formula; space group; case; functional; remark; result
Ta5W; P4/mmm; -; HSEsol; -; lowest zone-center optical phonon frequency (negative if imaginary) 35.46 cm^-1
ZrTiAl2; P4/mmm; -; rMS-RPBEl; -; volume per atom 17.9 Å3/atom
Rh3PdPt2O6; C2/m; -; mBEEF; doubtful: it includes the strain energy of another functional's geometry; E_f -0.77 eV/atom
LaFBr2; P6_3/mmc; -; r²SCAN+D3(BJ); -; volume per atom 26.9 Å3/atom
NbSbO5; P4/n; -; PET-OMat-S (machine-learned potential); -; volume per atom 14.4 Å3/atom
CoNiAgIr; Pmm2; -; vdW-DF-cx; -; total magnetic moment per atom 0.67 μ_B/atom
B2 NiMn; -; +1.5% axial strain in the [001] direction; MEAM (force field); -; "E_strained − E_unstrained -1.209 meV/atom; σ_uniaxial (tensile > 0) -2.390 GPa"
BaSr3Cu2O4Se2; I4mm; -; DFT-LDA; -; mean density of states in a window of roughly ±0.4 eV centred on EF 0.374 states/eV per atom
YB2C2; P4/mbm; lattice fixed to that of LaB2C2; r2SCAN meta-GGA; -; mean density of states in a window of roughly ±0.2 eV centred on EF 0.197 states/eV per atom
Nb5Mo; Cmmm; -; PET-OMat-S (machine-learned potential); without LO-TO splitting; ω_max(Γ) 234 cm^-1
CoIrNi4Cu2; I4/mmm; -; HISS; doubtful: it relaxed to a cell whose proportions differ from the given one's by over 8%; computed E_gap 0.00 eV
GeSi3; P2/m; (010) plane strained biaxially by -0.5%; DFT (PBEsol); -; "E_strained − E_unstrained 0.635 meV/atom; average in-plane stress (tensile positive) -0.988 GPa"